Computed values

Within ωB97M-V//r2SCAN+rVV10, the reaction [C2H3O2]* + HfCp2Me2 → Me* + [C2H3O2]Hf(C5H5)2Me (HfCp2Me2 = bis(cyclopentadienyl)dimethylhafnium) at a full inhibitor layer of acetic acid (bound by AcOH + OH* → C2H3O2* + H2O; 3.4 per nm²) on amorphous SiO2 with 4.1 OH per nm² (1.45 nm² cell) (remark: not checked against measurements; one patch of a glass that a learned potential made; the slab has a lower form) is found to have an E(adsorbed products) − E(separated reactants) of -1.70 eV.